Computed values

[transition-state theory on optB88-vdW//r2SCAN+rVV10] clean W(110), reaction [C2H3O2]* + WF6 → F* + [C2H3O2]WF5* at a full inhibitor layer of acetic acid (bound by AcOH → C2H3O2* + ½ H2; 7.4 per nm²), less one molecule per cell,, 1.48 nm² surface unit cell, gas-phase pressure of 10 Pa (remark: not checked against measurements; a higher saddle may lie on the way; an unconfirmed saddle; the adsorbed precursor is ionized, so this holds only at about one per cell; the product can fall back, so it assumes a further step that takes 1 s; with estimated vibrations): log10(r_net / s⁻¹) per site at 250 °C, competing reactions neglected = -18.6, log10(r_net / s⁻¹) per site at 400 °C, competing reactions neglected = -14.6, log10(r_net / s⁻¹) per site at 550 °C, competing reactions neglected = -13.4